DFT results

According to DFT-HSE06, the Ta_Hf-La_Hf associate in o-hafnium(IV) oxide in Pca21 (charge -1, spin 1/2, about C1 symmetry, nucleus: Hf with 7 O at 2.03 to 2.27 Å, 3.43 Å from the atom with the most spin) (remark: hardly checked against measurements for such a metal; the electron may be partly the host's own; the isotropic part lacks core polarization) has a ¹⁷⁷Hf HFC principal value Aii (lowest in magnitude) of 5.56 MHz, a ¹⁷⁷Hf A-tensor eigenvalue of intermediate magnitude of 5.88 MHz and a ¹⁷⁷Hf A-tensor eigenvalue of largest magnitude of 6.36 MHz.

At the HSE06 + one-dimensional multiphonon theory level, the H_i defect in fluorite calcium difluoride (net spin moment: 1 μB for charge 0, 0 μB for charge -1) (remark: one charge is never the lowest (negative U); such values missed their lab check badly, and real capture can be far faster) shows a direct multiphonon electron capture cross-section at 300 K, charge state 0 of 4.8e-18 cm², a direct multiphonon electron capture cross-section at 150 K, charge state 0 of 8.8e-19 cm², a direct multiphonon electron capture cross-section at 450 K, charge state 0 of 2.5e-17 cm², a direct multiphonon electron capture coefficient at 300 K for the defect in charge state 0 of 7.6e-11 cm³/s and a local Arrhenius activation energy of the electron-capture cross-section σn at about 300 K, trap charge 0 before capture of 0.10 eV.